Computed values

We ran AM05 on WGeSi (Cm) and found that its density of states within about 0.4 eV of the Fermi level is 0.185 states/eV per atom.
When LaIrSi3 (I4mm) is calculated with r²SCAN, the density of states within about 0.4 eV of the Fermi level is 0.295 states/eV per atom.